Calculated properties

Compound	Case	Method	Remark	Absolute IR intensity A per cell (E-field perpendicular to the surface) [km/mol]
clean Si(001)-2×1	band of the rock of AsH2 bonded to Si (one mode per cell) at the reacting site after the step AsH3(g) → AsH2* + H* (at the two atoms of one dimer (bare Si and bare Si)), 2.4 nm² cell	rev-vdW-DF2	not checked against measurements; the product may have lower forms	2.0
(101)-oriented alpha-cristobalite SiO2 with 4.9 Q3 Si-OH surface sites per nm²	band of the O-H stretch of weakly hydrogen-bonded OH bonded to Si (3 modes per cell) at the reacting site after the step O-H* + SiMe3Cl → O-SiMe2Cl* + CH4, lateral cell size 1.6 nm²	rev-vdW-DF2	not checked against measurements; the product may have lower forms	210